- Sc6YN7 in Immm: SevenNet-0+D3(BJ) (machine-learned potential) lowest ω_opt(Γ) (< 0 if imaginary) 122.3 1/cm